compound  symmetry  system  functional  result  experiment
Ba8W7N24S  P1  -  hybrid DFT (HSE06)  calculated energy gap including spin-orbit interaction 2.15 eV; density 6.85 g/cm³; ΔE vs. competing phases 175 meV/atom  -
triclinic Li4FeNbW2O12  P1  -  r2SCAN+U  calculated energy gap including spin-orbit interaction 2.67 eV  -
monoclinic Cu16InAl15Se16S16  C2  -  r2SCANh  calculated energy gap including spin-orbit interaction 2.41 eV; density 4.28 g/cm³; ΔE vs. competing phases 15 meV/atom  -
triclinic MgCd8Zn7Te12Se4  P1  -  HSEsol  calculated energy gap including spin-orbit interaction 1.49 eV; density 5.67 g/cm³; ΔE vs. competing phases 33 meV/atom  -
triclinic Be8PbGe7As4P12  P1  -  r2SCANh  calculated energy gap including spin-orbit interaction 1.19 eV; density 4.13 g/cm³; ΔE vs. competing phases 36 meV/atom  -
monoclinic Tl8ZrTi7W8O40F8  Cm  -  r2SCANh  calculated energy gap including spin-orbit interaction 4.12 eV; density 6.55 g/cm³; ΔE vs. competing phases 31 meV/atom  -
α-SnS  Pnma  temperature: 300, carriers: holes, doping: 19  r2SCAN's bands with HSE06's correction to the gap (with spin-orbit coupling)  calculated energy gap including spin-orbit interaction 1.09 eV  band gap = 1.11 eV (orthorhombic, single crystal, 77 K, indirect, optical absorption)